Simulation summary

Q: What does PBEsol on HSE06 geometries give for the point defect Au<sub>C</sub> in cubic diamond (C) (charge +2, spin 1/2, about C3v symmetry, nucleus: Au with 7 C at 1.89 to 2.54 Å, part of the defect, 1.89 Å from the atom with the most spin) (remark: transition-metal guests' couplings missed their lab check; the orbital term is left out, and may be large)?
A: The ¹⁹⁷Au isotropic hyperfine coupling constant is -3.20 MHz and the ¹⁹⁷Au anisotropic hyperfine coupling b (A<sub>∥</sub> = a + 2b) is 36.3 MHz.